First-principles data

With r2SCAN, we obtain for Mn₂FeGa (Cmcm, no. 63) an average volume per atom of 13.2 Å³/atom.
With r2SCAN+U+rVV10, we obtain for LiNiBr3 (R3c) a mass density of 4.65 g cm⁻³ and a decomposition energy ΔE_d (compound minus competing phases) of 67 meV atom⁻¹.